First-principles data

We ran DFT (PBE) on the (11-20) facet of LiNbO3-type lithium tantalate (5.1 Å thin film) (remark: doubtful: it includes the strain energy of another functional's geometry) and found that its specific surface energy is 0.98 J/m2.

We ran MACE-MPA-0 (machine-learned potential) on the (100) facet of anti-Ruddlesden-Popper Ca4P2O (11.1 Å thin film) and found that its specific surface energy is 0.79 J/m2.

When the (110) facet of CsCl-type ruthenium monosilicide (10.4 Å thin film) is calculated with PET-OMat-S (machine-learned potential), the specific surface energy is 1.54 J/m2.

As measured, the (110) surface of ZnSe (F-43m) has a surface energy of 0.6 J/m² ((110) face, fracture energy, fracture experiments). We ran PBE+D3 on the (110) facet of zinc selenide (4.0 Å thin film) and found that its specific surface energy is 0.50 J/m2.

We ran DFT-LDA on the (001) facet of rutile hafnium oxide [P42/mnm] (9.6 Å thin film) (remark: doubtful: it includes the strain energy of another functional's geometry) and found that its specific surface energy is 2.08 J/m2.

We ran DFT (PBE) on the (111) surface of L12 PtNi3 [Pm-3m] (10.6 Å film) and found that its specific surface energy is 1.77 J/m2.

In experiments on ZrO2 (tetragonal, P42/nmc), the mean surface energy is 0.9 J/m² (powder, nanostructure, surface enthalpy, nanocrystalline, area from XRD crystallite size, oxide melt solution calorimetry). When the (100) facet of t-zirconia (5.4 Å thin film) is calculated with DFT (PBEsol), the specific surface energy is 1.78 J/m2.

When the (100) facet of SnPbSeTe [P4/nmm] (8.8 Å thin film) is calculated with LAK (remark: doubtful: it includes the strain energy of another functional's geometry), the specific surface energy is 0.13 J/m2.

When the (11-20) surface of ThAl2 [P6/mmm] (11.0 Å film) is calculated with r2SCAN+rVV10, the specific surface energy is 1.69 J/m2.

We ran SevenNet-0 (machine-learned potential) on the (100) facet of LaSn2 [Cmmm] (4.5 Å thin film) and found that its specific surface energy is 0.72 J/m2.

When the (100) surface of WMo [Cmmm] (7.9 Å film) is calculated with DFT (PBEsol), the specific surface energy is 4.06 J/m2.

We ran revPBE+D3(BJ) on the (10-11) surface of trigonal Te [P3121] (17.9 Å film) and found that its specific surface energy is 0.93 J/m2.

When the (11-20) facet of ordered ZnSe0.5Te0.5 [P3m1] (8.3 Å thin film) is calculated with PET-OMAD-S (machine-learned potential), the specific surface energy is 0.26 J/m2.

When the (100) facet of TiPdSi2 [Pmn21] (3.9 Å thin film) is calculated with WC (remark: doubtful: it includes the strain energy of another functional's geometry), the specific surface energy is 1.43 J/m2.

We ran DFT (r2SCAN) on the (100) facet of TiNiSi2 [Pmn21] (5.7 Å thin film) (remark: doubtful: it includes the strain energy of another functional's geometry) and found that its specific surface energy is 1.55 J/m2.

When the (11-20) facet of ordered Sr0.5Ca0.5O [P-6m2] (5.1 Å thin film) is calculated with PBE+D3(BJ) (remark: doubtful: it includes the strain energy of another functional's geometry), the specific surface energy is 1.45 J/m2.